First-principles data

Crystal  Space group  Functional  Voigt–Reuss–Hill shear modulus [GPa]  Hill Young's modulus EH [GPa]  C11 [GPa]  C12 [GPa]  C13 [GPa]  C33 [GPa]
Zn3MnZr2  R-3m  MACE-MPA-0 (machine-learned potential)  46.19  118.8  142.8  63.62  63.38  169.4
Ag2GaScS4  I-4  PET-OMAD-S (machine-learned potential)  13.71  38.46  76.12  60.43  59.65  83.61
InYCO  P63mc  MACE-MPA-0+D3(BJ) (machine-learned potential)  52.68  137.2  219.5  95.17  65.29  166.8
ZnIn2SnN4  I-42m  DFT-LDA  56.73  150.4  181.3  123.3  124.3  190.6